DFT results

Compound & Space group & Case & Theory & Remark & Result \\
\hline
HfO2 & Pca21 & N on O's site next to N on O's site, charge +4, at a 4-fold site of O, C1 symmetry, local vibrational mode: the only one, mainly a stretch of N-N & r²SCAN & its lab check passed, but had no case like this & harm. freq. 2193 1/cm; harmonic vibrational wavenumber after double ¹⁴N → ¹⁵N substitution of the defect's two N atoms 2119 1/cm \\
a bilayer of ZrSSe (Se-Zr-S from the bottom) on SnS2 midway between AbC AbC and AbC BcA stacking & - & sites lettered from the bottom, anions in capitals, strained to a common lattice & HSE06-D3(BJ) on r2SCAN+rVV10 geometries & not checked against measurements; sensitive to the layer spacing, which this method didn't relax & E − E(AbC AbC) 36.74 meV per unit cell \\
the reaction SiFI3* → SiI3* + F* on Si-terminated HfSi(210) (axes b < c < a) & - & - & harmonic transition-state theory on r2SCAN+rVV10//rev-vdW-DF2 & the same calculation in rev-vdW-DF2 missed its lab check on barriers; an adsorbate has partly split; it probably has a faster way to split & log10 k$_{fwd}$ (s⁻¹) at 200 °C -3.1; log10 k$_{fwd}$ (s⁻¹) at 300 °C -0.4; log10 k$_{fwd}$ (s⁻¹) at 400 °C 1.5; log10 of the backward rate constant in site⁻¹ s⁻¹ at 300 °C and unit coverages -5.2 \\
OH-terminated α-cristobalite SiO$_2$(101) with 4.9 single Si-OH groups per nm² & - & band of the Si-O stretch of OH bonded to Si (mixed with the motion of the slab's own bonds; 3 modes per cell) at the reacting site before the step Hf-O-H* + ZnEt2 → Hf-O-ZnEt* + C2H6 (earlier: HfCl4 binds at O-H and loses Cl as HCl, then H2O replaces the grafted group's Cl with OH, releasing HCl (three times)), cell covering 1.6 square nanometres & GGA-PBEsol & - & avg. bond length (stretching bonds) 1.627 Å \\
alpha-aluminum(III) oxide & R$\bar{3}$c & Zr$_\text{Al}$–Ga$_\text{Al}$ pair, charge 0, spin 1/2, about C1 symmetry, nucleus: Zr with 6 O at 2.00 to 2.19 Å, part of the defect and with the most spin & r2SCAN on HSE06 geometries & hardly checked against measurements for such a metal; this charge is never the stable one; the orbital term is left out, and may be large; the isotropic part lacks core polarization; in a test radical the isotropic part was over 25% off the all-electron value & axial hyperfine parameter b of ⁹¹Zr (defined by A∥ = a + 2b) 25.5 MHz \\
HCOOH* dissociation into CHOH* + O* on the Mo(321) surface at an acac coverage of 1.8 nm⁻² & - & 1.67 nm² cell, acac: acetylacetonate & harmonic transition-state theory on optB88-vdW//rev-vdW-DF2 & the same calculation in rev-vdW-DF2 missed its lab check on clean surfaces' barriers; the layer has a lower arrangement that the search missed; any barrier to entering the layer is left out & log10 of the reactive uptake coefficient at 300 °C, excluding site blocking by the layer 0.0 \\
Mo(NH)I* → Mo(HI)N* on the Mo/N-terminated β-Mo$_2$N(001) surface & - & - & optB88-vdW//rev-vdW-DF2 & this method puts whole depositions too far uphill; the program warned about an electronic state & reaction energy at infinite separation of the adsorbed species 2.19 eV \\
HfZrO$_4$ (hafnium zirconate) & Pc & Sc$_\text{Hf}$–F$_\text{O}$ pair, polar orthorhombic phase, Hf and Zr in alternate (001) planes, charge +1, spin 1/2, on the O site with 2 Hf and 1 Zr at a mean 2.11 Å, about C1 symmetry, nucleus: F with 1 Sc at 2.15 Å, 1 Hf at 2.26 Å and 1 Zr at 2.27 Å, part of the defect, 2.95 Å from the atom with the most spin & r2SCAN on HSE06 geometries & a lower, rearranged state exists & atomic spin population (Voronoi partitioning) -0.001 electrons \\